DFT results

| Crystal | Case | Method | Remark | ¹⁷O C_Q [MHz] |
|---|---|---|---|---|
| InGaZnO$_4$ in the amorphous state | O atom (bonded to 1 In, 2 Ga and 2 Zn; 3.04 Å from the defect) at interstitial H (charge -1; as H on metal; nearest metals Zn at 1.7 Å, Ga at 1.9 Å, In at 3.0 Å, In at 3.3 Å and Zn at 3.4 Å) | LAK on r²SCAN geometries | such values missed their lab check; a learned potential made the glass; usually not the lowest form at this charge | 2.17 |